We ran r2SCAN on lithium calcium fluoride (Li2CaF4) [I4/mmm] and found that its harmonic vibrational heat capacity per unit volume at 298 K calculated with r2SCAN is 3.28 MJ/(m³·K).